Computed values

HSE06 hybrid DFT predicts that a Ga_In center in Al3InP4 [P-43m, No. 215] (ordered phase of the alloy) has a distance from the Ga atom to its nearest neighbour, P (charge 0) of 2.38 Å and a displacement of the Ga atom from the lattice site (charge 0) of 0.00 Å.